Computed values

Ta$_2$CGe (space group R$\bar{3}$m), keeping the Ta$_2$CSi lattice
functional: DFT (r2SCAN)
DOS within ~0.2 eV of E$_F$: 0.549 states/eV per atom
average Fermi velocity: 5.973 10⁵ m/s

Pt$_3$NiSi$_4$ (space group Pm), biaxially strained by +1% in the (001) plane
functional: DFT-PBE
DOS within ~0.2 eV of E$_F$: 0.273 states/eV per atom
elastic strain energy: 2.192 meV atom⁻¹
⟨σ$_∥$⟩ (tension positive): 2.487 GPa

copper indium ditelluride (space group R$\bar{3}$m)
functional: rSCAN
DOS within ~0.2 eV of E$_F$: 0.586 states/eV per atom
average Fermi velocity: 6.291 10⁵ m/s

Cu$_3$CS (space group Pmmm)
functional: DFT-PBE
DOS within ~0.2 eV of E$_F$: 0.735 states/eV per atom

AuIn$_4$ (space group Ccce)
functional: DFT-PBEsol
DOS within ~0.2 eV of E$_F$: 0.376 states/eV per atom

Ru3Rh (space group P-6m2), -1.5% biaxial strain in the (0001) plane
functional: WC
DOS within ~0.2 eV of E$_F$: 0.882 states/eV per atom
average Fermi velocity: 5.311 10⁵ m/s

D03 TaW$_3$
functional: DFT (r2SCAN)
DOS within ~0.2 eV of E$_F$: 0.371 states/eV per atom
average Fermi velocity: 7.901 10⁵ m/s

ordered Si$_{2.5}$Ge$_{0.5}$C$_2$ (space group R3m)
functional: revTPSS
remark: doubtful
DOS within ~0.2 eV of E$_F$: 0.122 states/eV per atom